TmZn (space group Pm-3m) / PET-OMat, Reuss's bound at 300 K, on a structure that the potential relaxed and DFT didn't / bulk modulus: 59 GPa [expt.: bulk modulus 70.7 GPa (300 K)]